RPBE//rev-vdW-DF2 predicts that scission of chemisorbed SiH4 into adsorbed SiH3 and adsorbed H on CsCl-type RuSi(110) with Ru/Si termination (remark: not checked against measurements) has a reaction energy relative to isolated adsorbed species, without coadsorbate interactions of 0.03 eV.